Calculated properties

## a free-standing (101) film of 5 cation layers cut from tetragonal (P42/nmc) Hf0.5Zr0.5O2, indexed on a 3.6 × 3.6 × 5.2 Å cell, Hf and Zr in alternate planes, with 4 × (O added as a peroxide) on each face per 45 Å² cell
r2SCAN+rVV10 results
remark: not checked against measurements; it may have no barrier to the lower form; only metastable
⟨M–O⟩ bond length of 3-coordinated O at the lower-vacuum-level termination: 2.08 Å
average Bader charge QB of oxygen with 3 neighbouring cations at the face where the vacuum level is lower: -1.29 e
⟨M–O⟩ bond length of 4-coordinated O at the lower-vacuum-level termination: 2.21 Å
average Bader charge QB of oxygen with 4 neighbouring cations at the face where the vacuum level is lower: -1.34 e
mean bond length of peroxide O bound to 2 cations (at the face with the lower vacuum level): 2.20 Å
mean Bader charge of peroxide O bound to 2 cations (at the face with the lower vacuum level): -0.64 e

## substrate-free HfO₂ film 6 cation layers thick, cut parallel to the (001) plane of the monoclinic P21/c crystal, with 2 NH in place of 2 O per face in a 26 Å² surface unit cell
r2SCAN+rVV10 results
remark: not checked against measurements
mean bond distance from surface O to its 3 nearest-neighbor cations: 2.07 Å
average net atomic charge (Bader) of surface oxygen with 3 cation neighbors: -1.29 e

## a free-standing (111) film of 8 cation layers cut from polar orthorhombic (Pca21) ZrO2, polar axis c, with 4 × (O replaced by 2 F) on each face per 46 Å² cell
r2SCAN+rVV10 results
remark: not checked against measurements
mean cation–O bond length for 3-coordinate O on the negatively polarized surface: 2.12 Å
mean net atomic charge from Bader analysis for oxygen bonded to 3 cations on the face at the negative end of the polarisation: -1.29 e
mean cation–O bond length for 4-coordinate O on the negatively polarized surface: 2.18 Å
mean net atomic charge from Bader analysis for oxygen bonded to 4 cations on the face at the negative end of the polarisation: -1.32 e